r²SCAN+rVV10 gives an aluminum dopant on a nickel site in infinite-layer LaNiO₂ (1 of 8 replaced) a D(E) averaged from about 0.4 eV below to about 0.4 eV above E_F of 0.095 states/eV per atom, a spin polarization near the Fermi level of -11.92 %, a net magnetic moment of the simulation cell (spin only) of 1.723 Bohr magnetons and a maximum spin magnetic moment on a single atom of 1.163 Bohr magnetons.
HSE06 predicts that a lead dopant on a hafnium site in ScHfN₂ [No. 123] (1 of 8 replaced) has a D(E) averaged from about 0.4 eV below to about 0.4 eV above E_F of 0.152 states/eV per atom.
r²SCAN+rVV10 gives the neutral gold vacancy (10-fold site) in Au₅AgSb [No. 123] (28-atom simulation cell) a D(E) averaged from about 0.4 eV below to about 0.4 eV above E_F of 0.347 states/eV per atom.
r2SCAN predicts that neutral vanadium on the tantalum site (site 2 of 2) in TiTa₂VC₃ [No. 160] (28-atom simulation cell) has a D(E) averaged from about 0.4 eV below to about 0.4 eV above E_F of 0.537 states/eV per atom.
PBEsol gives Zr₃ZnO [No. 63] a D(E) averaged from about 0.4 eV below to about 0.4 eV above E_F of 0.698 states/eV per atom, an isotropic shear modulus μ (Hill approximation) of 76.21 GPa, a Young's modulus E in the Hill approximation of 194.5 GPa, a Poisson's ratio (Voigt–Reuss–Hill average) of 0.276, a polycrystalline longitudinal sound velocity of 5.864 km s⁻¹ and a polycrystalline transverse sound velocity of 3.263 km s⁻¹.
HISS predicts that Sc3CoRh2Pt6 [C2/m] has a D(E) averaged from about 0.4 eV below to about 0.4 eV above E_F of 0.373 states/eV per atom, a spin polarization near the Fermi level of -6.74 % and a maximum spin magnetic moment on a single atom of 2.548 Bohr magnetons.
HSE06 gives Mn₃Si₄ [No. 139] a D(E) averaged from about 0.4 eV below to about 0.4 eV above E_F of 0.190 states/eV per atom, a spin polarization near the Fermi level of -70.87 % and a maximum spin magnetic moment on a single atom of 1.283 Bohr magnetons.
r2SCAN predicts that neutral lanthanum on the aluminum site in La₃AuAl₃Si₂ [No. 157] (27-atom simulation cell) has a D(E) averaged from about 0.4 eV below to about 0.4 eV above E_F of 0.514 states/eV per atom.
LDA gives a rhodium dopant on an iridium site (site 2 of 3) in W₂Ir₅Pt [No. 38] (1 of 20 replaced) a D(E) averaged from about 0.4 eV below to about 0.4 eV above E_F of 0.677 states/eV per atom.
vdW-DF3-opt1 predicts that the neutral nitrogen vacancy in Ti₅Ge₃N [No. 193] (36-atom simulation cell) has a D(E) averaged from about 0.4 eV below to about 0.4 eV above E_F of 0.626 states/eV per atom.
r2SCAN predicts that a neutral La interstitial in SrLa2AlO [P4/mmm] (30-atom cell) has a D(E) averaged from about 0.4 eV below to about 0.4 eV above E_F of 0.583 states/eV per atom.
HSE06 gives neutral nitrogen on the carbon site in Hf₂CN [No. 160] (28-atom simulation cell) a D(E) averaged from about 0.4 eV below to about 0.4 eV above E_F of 0.255 states/eV per atom.